{"compound": "NiAgAs", "space_group": "No. 216", "method": "hybrid DFT (HSE06)", "calculated band gap [eV]": 0.00}
{"compound": "Ag6ZnGa", "space_group": "No. 187", "method": "r2SCAN+D3(BJ)", "remark": "doubtful: the k-mesh, or the interpolation on it, may be too coarse", "density of states within about 0.2 eV of the Fermi level [states/eV per atom]": 0.283}